Formula	Case	Theory	Remark	C_Q(⁶⁷Zn) [MHz]
amorphous In-Ga-Zn-O (In:Ga:Zn = 1:3:2)	Zn atom (bonded to 4 O; 3.82 Å from the defect) at an O vacancy (charge +2; the missing O was bonded to 1 In, 1 Ga and 1 Zn; nearest metals Zn at 2.4 Å, In at 2.9 Å, Ga at 3.2 Å, Ga at 3.3 Å and Ga at 3.4 Å)	HSE06 on r2SCAN geometries	such values missed their lab check; a learned potential made the glass	25.6